| Formula | System | Functional | Remark | Result |
|---|---|---|---|---|
| low-cristobalite SiO₂ (101) facet terminated by single silanols at 4.9/nm² | surface Si atom (bonded to 3 O, and to C of the adsorbate; 1.4 Å below the adsorbate-free surface's top heavy atom) beside reacted CF2 (turned into CHF2O (with OH from the slab, on Si)), coverage 0.61 per nm² | HSE06 ΔSCF on r2SCAN+rVV10 geometries | its lab check passed, but had no case like this; other products may be lower | Si 2p3/2 core ionization energy (relative to the vacuum level of the surface with no adsorbate, calibrated using one experimental peak) 108.40 eV; binding energy offset of the silicon 2p3/2 photoemission peak from the substrate's own peak -0.29 eV |
| a-InGaZnO₄ (cooling rate 270 K/ps) | O atom (neighbours Zn at 1.98 Å (which has 4 O), Zn at 1.98 Å (5 O), In at 2.08 Å (4 O), Zn at 2.19 Å (4 O); 3.14 Å from the defect) at an O vacancy holding one H (charge -1; as H on metal; the missing O was bonded to 2 In and 1 Ga; nearest metals Ga at 1.6 Å, In at 2.1 Å, In at 2.7 Å, Ga at 3.5 Å and Ga at 3.6 Å) | r²SCAN | such values missed their lab check; a learned potential made the glass; it may ionize in a larger cell; metals trap two of the electrons, and in HSE06 such forms are almost never as stable as charge +1 | ¹⁷O quadrupolar coupling constant C_Q -3.15 MHz; quadrupolar asymmetry 0.61 |